Computed values

a free-standing (101) film of 6 cation layers cut from tetragonal (P42/nmc) Hf0.5Zr0.5O2, indexed on a 3.6 × 3.6 × 5.2 Å cell, Hf and Zr in alternate planes, 1×2 cell, bare
functional: LDA on r2SCAN+rVV10 geometries
remark: not checked against measurements
surface energy γ (mean of both faces): 1.42 J/m²
total energy relative to the bulk m-phase (P21/c): 418.3 meV per cation
total energy of the corresponding bulk phase relative to the bulk m-phase (P21/c): 84.7 meV per cation
absolute difference in E_vac between the top and bottom surfaces: 0.03 eV

a free-standing (001) film of 6 cation layers cut from tetragonal (P42/nmc) HfO2, indexed on a 3.6 × 3.6 × 5.2 Å cell, bare
functional: r2SCAN+rVV10
remark: not checked against measurements
surface energy γ (mean of both faces): 1.77 J/m²
total energy relative to the bulk m-phase (P21/c): 597.1 meV per cation
total energy of the corresponding bulk phase relative to the bulk m-phase (P21/c): 127.8 meV per cation
absolute difference in E_vac between the top and bottom surfaces: 0.00 eV

unsupported 5-cation-layer ZrO2 (101) slab cleaved from the tetragonal P42/nmc phase, indexed with a = 3.6 Å, b = 3.6 Å, c = 5.2 Å, clean slab biaxially strained by +3%
functional: PBEsol on r2SCAN+rVV10 geometries
remark: not checked against measurements; it may have no barrier to the lower form; only metastable
surface energy γ (mean of both faces, relative to the equally strained crystal): 1.29 J/m²
E − E_bulk(monoclinic P21/c, unstrained): 513.8 meV per cation
absolute difference in E_vac between the top and bottom surfaces: 0.00 eV